Computed values

crystal  symmetry  functional  formation energy [eV atom⁻¹]  expt.
monoclinic AlGaN2PSc  Cm, #8  GGA-PBEsol  -0.85  -
monoclinic strontium orthosilicate  P21/m, #11  HSE06 hybrid DFT  -3.06  Sr2SiO4 (phase not stated): formation enthalpy = -2305 kJ/mol